Simulation summary

* SiC (#186), knocked-on carbon atom, 4H structure, 0 K, supercell of 192 atoms, struck atom 4-fold coordinated by Si on one of the symmetry-distinct sites, initial velocity ≈3° from [0001] and 68° from the line to a bonded atom, aimed 0.2 Å wide of the Si atom 3.1 Å down the path: r²SCAN molecular dynamics maximum PKA displacement at a recoil energy of 97.2 eV 3.36 Å, maximum PKA displacement at a recoil energy of 106 eV 4.92 Å
* amorphous indium gallium oxide with an atomic In:Ga ratio of 1:2, O atom (bonded to 2 In and 1 Ga; 3.88 Å from the defect) at interstitial H (charge +1; as a hydroxyl; nearest metals Ga at 2.4 Å, In at 2.8 Å, Ga at 2.8 Å, In at 3.0 Å and Ga at 3.1 Å): DFT-r2SCAN (remark: not checked against measurements; a learned potential made the glass; without the cell's charged background, about 0.2 eV higher per unit of positive charge; with the core hole its sign may differ) O 1s BE shift (initial state only) vs. mean O BE of the defect-free film -0.12 eV, initial-state ΔBE(O 1s) vs. the same atom without the defect 0.08 eV
* amorphous Al2O3 on amorphous InGaZnO4, Sn on Ga's site with added H (charge +2; 1.1 Å into the amorphous InGaZnO4 from the interface; nearest its centre are O at 0.9 Å, H at 1.2 Å and Sn at 1.2 Å) in a stack: PBEsol on HSE06 geometries (remark: atoms' shifts narrowly missed their lab check; one small model of the interface; includes a wider rearrangement of the stack) defect-induced O 1s BE shift in the initial-state approximation (one atom, 0.9 Å from the defect center) 0.64 eV, defect-induced O 1s BE shift in the initial-state approximation (one atom, 2.2 Å from the defect center) 0.23 eV, defect-induced O 1s BE shift in the initial-state approximation (one atom, 2.5 Å from the defect center) 0.53 eV, defect-induced O 1s BE shift in the initial-state approximation (one atom, 2.6 Å from the defect center) 0.41 eV, defect-induced Zn 2p BE shift in the initial-state approximation (one atom, 2.7 Å from the defect center) 0.12 eV, defect-induced O 1s BE shift in the initial-state approximation (one atom, 3.0 Å from the defect center) 0.31 eV
* the reaction Rh(EtCp)(chd)* → Rh(EtCp)* + chd* on Rh(211) precovered with 7.9 O per nm², 1.78 nm² cell, chd: 1,3-cyclohexadiene: optB88-vdW//rev-vdW-DF2 (remark: the same calculation in rev-vdW-DF2 missed its lab check on clean surfaces' barriers; the layer rearranges into a higher form than its reference, and a lower one may exist) TS energy vs. gas-phase reactant -1.44 eV
* reaction in which Cl2 in water oxidizes the indium–arsenic bond of the InAs model cluster In(OH)2(H2O)-AsH2, microsolvated by 3 additional H2O, etchant at 1 M, multistep oxidative route, not the lowest identified: r²SCAN-D4/SMD//B3LYP-D4 (remark: this method missed its lab check; rough, as a constrained structure stands in for a saddle; the metal has fewer neighbors than in many solids, so may react far more easily than its film; the metal may hold too few waters; ωB97M-V's barriers on metals are below measured ones) activation free energy at 25 °C (largest rise from the reactants or any earlier minimum) 26.8 kJ mol⁻¹
* amorphous oxide with a metal composition of In:Ga:Zn = 2:1:3, Zn atom (bonded to 5 O; 2.56 Å from the defect) at interstitial H (charge +1; as a hydroxyl; nearest metals In at 2.4 Å, Zn at 2.4 Å, Zn at 2.5 Å, Zn at 2.6 Å and Zn at 2.7 Å): DFT-r2SCAN (remark: such values missed their lab check; a learned potential made the glass) ⁶⁷Zn quadrupole coupling constant (C_Q) -7.4 MHz, EFG asymmetry parameter η 0.89
* rock-salt PbSe (#225), Al_i center: DD-RSH-CAM nearest-neighbour Al–Se distance, charge state +3 2.41 Å
* monoclinic HfO2 (-111) slab, initially bare and then modified by exchanging O for 2 Cl (3.1 per nm²), recoil ejection of HfCl from the surface, Hf at z_top − 2.33 Å (z_top = highest atom), HfCl kicked as one unit along the outward normal with its shared ligands, bonded to the surface via 4 Hf-O, 1 Hf-Cl and 1 Cl-Hf, A = 1.31 nm², T = 0 K: r²SCAN molecular dynamics (remark: not checked against measurements; it probably has to squeeze past another atom; the threshold for a recoil of one of its atoms alone could be quite different) recoil threshold E_th, Hf removed as HfClO2 24.6 eV